Calculated properties

InScRbCsO4 (P2/m, no. 10), lattice parameters set to CsRbTlInO4 values by r2SCAN (remark: without LO-TO splitting) → highest phonon wavenumber at q = 0 (without LO–TO splitting) 469 cm-1
LaScInN3 (P2/m) by AM05 (remark: doubtful: it includes the strain energy of another functional's geometry) → enthalpy of formation -1.04 eV atom⁻¹
HfTlS2Cl (P2_1/m, no. 11), -3% [010] uniaxial strain by r2SCAN → static dielectric constant κ 22.5
Cu8Ag (I4/mmm, no. 139) by LDA → density of states N(E) averaged over approximately E_F ± 0.2 eV 0.299 states/eV per atom
Sn2InNi3 (P6/mmm, no. 191) by vdW-DF-cx → bulk modulus K 118 GPa
CdI2-type ZrTe2, +2% [11-20] uniaxial strain by LDA → average volume per atom 28.9 Å³ per atom
ordered LiScS0.5Te1.5 (C2, no. 5), lattice parameters set to Li2In2STe3 values by r2SCAN → static dielectric constant κ 8.1
PbSnHg2P4 (I-4, no. 82) by LDA → average volume per atom 25.3 Å³ per atom
MgAu2SrGe (Imm2, no. 44) by rVV10 → enthalpy of formation -0.58 eV atom⁻¹
Mo3WS12 (P4) by LDA → electron band mass 0.37 m_0
Al2TeSe4 (I4/m) by PBEsol → static dielectric constant κ 16.9
Ga4HgP4Se (R3m, no. 160) by PET-MAD-S 1.6 (machine-learned potential) → enthalpy of formation -0.44 eV atom⁻¹